We ran r2SCAN + a Boltzmann size-effect model on hexagonal tantalum disilicide (monocrystalline with (101̄0) top facet, current flow along [1̄21̄0], zero surface specularity) (remark: not checked against measurements; its bulk resistivity comes from a calculation that missed its lab check) and found that its ρ_film (5 nm, 295 K) is 51.2 μΩ-cm, its ρ_film (10 nm, 295 K) is 44.7 μΩ-cm and its ρ_film (20 nm, 295 K) is 41.0 μΩ-cm. We ran DD-PBE0 on HSE06 geometries on a pair made of substitutional Zn and substitutional Sb (Zn_{Si}–Sb_{Si}) in diamond cubic silicon (charge 0, spin 1/2, about Cs symmetry, nucleus: Si with 3 Si at 2.33 to 2.36 Å and 1 Zn at 2.40 Å, with the most spin, mean of 2 alike) (remark: probably depends on the cell's size; the isotropic part lacks core polarization) and found that its A_iso(²⁹Si) is -44.6 MHz and its axial spin-dipolar term b of the ²⁹Si A-tensor (A∥ = a_iso + 2b) is -18.4 MHz. We ran r2SCAN ΔSCF on HSE06 geometries on a Ge atom (bonded to 4 Ge at 2.45 to 2.46 Å; 8.6 Å into the Ge from the interface) in a stack of GeO₂ on (001) germanium (model 2) (remark: atoms' shifts narrowly missed their lab check; one small model of the interface) and found that its Ge 2p CLS vs. mean BE inside the Ge is 0.00 eV. We ran r2SCAN+rVV10 on the reaction H(g) + NH2* → NH* + H2(g) (abstraction by a radical) at a surface Si atom at a step's edge on otherwise hydrogen-covered (0001̄) face of 4H-SiC with bilayer steps (H* on an Si next to the site, 2.62 nm² cell) (remark: not checked against measurements) and found that its reaction energy after desorption of the gaseous product, relative to the separated reactants is 0.13 eV. We ran B2GP-PLYP-D3(BJ)//ωB97X-D3(BJ) on the gas-phase ion-pair formation e⁻ + RuCpMe(CO) → RuCpMe⁻ + CO⁺ + e⁻ (remark: not checked against measurements; a ground state's spin is unsure; spin-contaminated) and found that its 0 K thermochemical limit for the reaction is 15.84 eV. When the Sr–Ag pair (neutral atoms, isolated) (lowest-energy state found, with respect to the isolated atoms) is calculated with scalar-relativistic ωB97M-V (remark: not checked against measurements), the V(r = 0.3 Å) is 10626.7 eV, the V(r = 0.35 Å) is 7241.1 eV, the V(r = 0.4 Å) is 5119.4 eV, the V(r = 0.45 Å) is 3599.9 eV, the V(r = 0.5 Å) is 2606.3 eV and the V(r = 0.6 Å) is 1481.8 eV. We ran harmonic transition-state theory on RPBE//rev-vdW-DF2 on the reaction Ir(EtCp)(cod)* → Ir(cod)* + (EtCp)* on Ir(111) precovered with 5.0 O per nm² (1.61 nm² cell, cod: 1,5-cyclooctadiene) (remark: the saddle is mainly another motion than the bond's breaking; may be too fast, as any rise to the separated fragments isn't counted) and found that its log10(k_f/s⁻¹) at 200 °C is -4.3, its log10(k_f/s⁻¹) at 300 °C is -1.2 and its log10(k_f/s⁻¹) at 400 °C is 0.9. We ran DD-PBE0 on HSE06 geometries on Zr replacing Hf (Zr_{Hf}) in monoclinic hafnium oxide (charge -1, spin 1/2, about C1 symmetry, nucleus: O with 3 Hf at 2.12 to 2.24 Å and 1 Zr at 2.25 Å, 2.25 Å from the atom with the most spin) (remark: the sign means little, as η is near 1) and found that its ¹⁷O nuclear quadrupole coupling e²Qq/h is -0.48 MHz.